First-principles data

When the gas-phase DEA reaction CH2FCl + e⁻ → CH2F⁻ + Cl is calculated with r²SCAN-D4//ωB97X-D3(BJ) (remark: not checked against measurements), the thermochemical threshold Eth(0 K) is 3.48 eV.
When w-ZnO with 4.17% Ti and 4.17% compensating vacancies on the cation sublattice (stress-free, one quasi-random Zn44Ti2O48 cell, single domain) is calculated with r²SCAN+rVV10, the clamped-ion piezoelectric constant e33 is -0.67 C m⁻², the e33 (internal-strain contribution) is 2.08 C m⁻² and the clamped-ion C33 is 304 GPa.
We ran r²SCAN ΔSCF on a Ga atom (neighbours O at 1.88, 1.92, 2.00 and 2.14 Å; H at 1.60 Å; nearest metal Ga at 3.06 Å; 1.6 Å from the defect) at interstitial H (charge -1; as H on metal; nearest metals Ga at 1.6 Å, Ga at 2.6 Å, In at 2.7 Å, Zn at 2.9 Å and Ga at 3.0 Å) in amorphous form of InGaZnO4 (remark: not checked against measurements; a learned potential made the glass; usually not the lowest form at this charge; without the cell's charged background, about 0.2 eV higher per unit of positive charge) and found that its XPS chemical shift ΔEb of the Ga 2p level relative to its mean in the defect-free film is -0.47 eV.
When an F atom (in F5Mo; bonded to Mo, and to Rh of the surface; F-Mo 1.94 Å, F-surface Rh 2.27 Å; one of 2 alike) of the adsorbed product of the step MoF6 → MoF5* + F* on bare Rh(111) (coverage 1.01 per nm²) is calculated with RPBE ΔSCF on r²SCAN+rVV10 geometries (remark: its lab check passed, but had no case like this; the product may have lower forms), the Fermi-referenced F 1s XPS binding energy calibrated to a single measured peak is 683.74 eV.